formula, case, theory, remark, result
SiH2Cl2 on anatase TiO2(101) fluorinated to 5.2 nm⁻² terminal F plus 5.2 nm⁻² bridging F, "molecular adsorption, coverage 0.86 nm⁻²", HSE06-D3//r²SCAN+rVV10, not checked against measurements, "energy of adsorption, negative when adsorption is favorable -0.45 eV"
gas-phase reaction HN(CH3)2 + Si(OCH3)(OSiH3)3 → Si(OH)(OSiH3)3 + N(CH3)3, second reactant: a molecular model of a methoxy group; surface modeled: silica, ωB97M-V//ωB97X-D3(BJ), not checked against measurements, singlet TS enthalpy relative to isolated reactants (T = 298 K) 251.1 kJ mol⁻¹